Simulation summary

Crystal, Symmetry, Case, Functional, Remark, Result, measured
4H-SZn, -, "under biaxial strain of +3.6% in the (0001) plane, other dimensions fixed", MN15, -, calculated E_g^dir 4.521 eV, "unstrained SZn (4H, P63mc): band gap = 3.85 eV"
monoclinic CdPb3S6Sn2, #6, -, PET-MAD-S 1.6 (machine-learned potential), -, maximum phonon frequency at Γ (simulation cell) 266.9 cm^-1; mixing energy relative to Pb2SnS3 and Cd2SnS3 in the Pmmn structure 7.850 meV/atom, -
tetragonal NbSbTi, #139, -, GGA-PBEsol, -, heat of formation -0.43 eV per atom, -
monoclinic ordered Sb2Se2Te0.5S0.5, #10, -, r2SCAN+D3(BJ), -, ρ 5.811 g/cm^3; mean nearest-neighbor separation 2.814 Å; a-axis lattice constant 6.971 Å; lattice parameter b 4.043 Å; c 10.01 Å; β angle of the conventional unit cell 102.8 °, -
TaWCoRu5, Immm, -, DFT-LDA, -, heat of formation -0.10 eV per atom, -
orthorhombic CdSe, #59, -, HSE, -, calculated bandgap energy 1.59 eV, CdSe (phase not stated): band gap = 1.74 eV (bulk material)
GaAl2Sb3, I-4m2, at 0.5 GPa, HSE, -, calculated E_g^dir 1.424 eV, -
triclinic CdMgTe3Zn, #1, -, TASK, -, hole effective mass (harmonic mean over directions) 0.354 m0, -
monoclinic MoSi6TiZr, #3, -, MACE-MPA-0 (machine-learned potential), -, heat of formation -0.49 eV per atom, -
trigonal Li3Lu2ScSe6, #162, -, MACE-MPA-0 (machine-learned potential), -, lowest q = 0 optical phonon frequency ν_opt (minus sign if imaginary) 61.04 cm^-1, -
tetragonal ordered Mg0.5Cd0.5GeAs2, #82, -, DD-r2SCANH, -, calculated E_g^dir 1.089 eV, -
monoclinic La6SSb3Se2, #12, under uniaxial strain of -3% in the [010] direction, CHGNet 0.3.0 (machine-learned potential), -, strain energy E_s 7.924 meV/atom; uniaxial tensile stress (negative in compression) -2.993 GPa, -
Mo2O2I7Br, P1, -, DFT-LDA, doubtful: it includes the strain energy of another functional's geometry, heat of formation -1.01 eV per atom, -
Sr2La4Pd3Pt3, I4/mmm, -, GGA-PBEsol, -, bulk elastic modulus 70 GPa, -
Y2Rh6BC, Fm-3m, -, r²SCAN, -, cell volume per atom 14.4 Å³/atom, -
orthorhombic ordered ZnS0.8Te0.2, #44, -, GGA-PBEsol, -, aggregate shear-wave velocity V_S 2.620 km s⁻¹; θ_D from elastic constants 317.2 K, -